First-principles data

Q: What does ωB97M-V/SMD//B3LYP-D4 give for the hydrolysis of the Si–H bond of the silicon cluster model Si(SiH3)3-H in water (4 further explicit waters, in pure water, associative path) (remark: this method missed its lab check)?
A: The gas-phase electronic part of the Gibbs energy barrier at 25 °C is 112.3 kJ/mol, the continuum solvation part of the Gibbs energy barrier at 25 °C is -27.8 kJ/mol, the zero-point part of the Gibbs energy barrier at 25 °C is -9.7 kJ/mol, the thermal enthalpy part of the Gibbs energy barrier at 25 °C is -3.1 kJ/mol and the entropic (-TΔS) part of the Gibbs energy barrier at 25 °C is 56.1 kJ/mol.

Q: What does ωB97M-V/SMD//B3LYP-D4 give for the aqueous cleavage of the Si-Si bond of Si(OSiH3)(SiH3)2-SiH3 (a cluster model of silicon under its native oxide) by HF2⁻ (3 further explicit waters, etchant at 1 mol/L, associative path) (remark: this method missed its lab check)?
A: The gas-phase electronic part of the Gibbs energy barrier at 25 °C is -49.5 kJ/mol, the continuum solvation part of the Gibbs energy barrier at 25 °C is 63.9 kJ/mol, the zero-point part of the Gibbs energy barrier at 25 °C is 4.9 kJ/mol, the thermal enthalpy part of the Gibbs energy barrier at 25 °C is 0.8 kJ/mol and the entropic (-TΔS) part of the Gibbs energy barrier at 25 °C is 54.1 kJ/mol.